According to HISS, the tantalum silicide Ta3Si2 (space group No. 127) has a density of states within about 0.4 eV of the Fermi level of 0.388 states/eV per atom.
At the r²SCAN level, a neutral Si-on-Mo antisite in Ta3MoSi2C6 (space group P3m1) (48-atom cell) shows a density of states within about 0.4 eV of the Fermi level of 0.340 states/eV per atom.